Computed values

We ran RPBE on H diffusion along the Σ11 (113)[1-10] symmetric tilt grain boundary in bcc Mo (remark: the same calculation in r2SCAN missed its lab check) and found that its Q = E_f + E_m along [11̄0] (E_f = 0 if no defect must form) is 0.30 eV, its Q = E_f + E_m along [332̄] (E_f = 0 if no defect must form) is 1.09 eV, its change in diffusion activation energy from bulk to boundary (direction of lowest activation energy) is 0.14 eV and its activation enthalpy of s·δ·D_gb relative to volume diffusion, lowest-energy direction is -0.73 eV.

When intergranular zinc diffusion along the Σ3(111)[11̄0] symmetrical tilt boundary in fcc rhodium is calculated with RPBE (remark: the same calculation in r2SCAN missed its lab check), the Q = E_f + E_m along [11̄0] (E_f = 0 if no defect must form) is 2.94 eV, the Q = E_f + E_m along [112̄] (E_f = 0 if no defect must form) is 2.94 eV, the change in diffusion activation energy from bulk to boundary (direction of lowest activation energy) is -0.30 eV and the activation enthalpy of s·δ·D_gb relative to volume diffusion, lowest-energy direction is -0.39 eV.